HfRuSi(100) [Pnma] (t_film = 9.5 Å) was studied in PBEsol, where its work function equals 4.8 eV.